At the MACE-MPA-0 (machine-learned potential) level, Zr3MoSi2 (Fmm2) shows a shear modulus (VRH average) of 76.82 GPa, a Hill-averaged Young's modulus of 194.2 GPa, a Voigt-Reuss-Hill Poisson ratio ν_VRH of 0.264, a polycrystalline longitudinal elastic wave velocity v_l of 6.020 km/s, an aggregate shear-wave velocity V_S of 3.409 km/s and a Debye temperature derived from elastic moduli of 432.1 K.

According to PET-MAD-S 1.6 (machine-learned potential), orthorhombic V3TiC4 (Pmm2, orthorhombic) has a shear modulus (VRH average) of 80.45 GPa, a Hill-averaged Young's modulus of 211.9 GPa, a maximum zone-centre vibrational frequency of the computational cell of 678.0 cm⁻¹, a Voigt-Reuss-Hill Poisson ratio ν_VRH of 0.317, a polycrystalline longitudinal elastic wave velocity v_l of 8.304 km/s and an aggregate shear-wave velocity V_S of 4.298 km/s.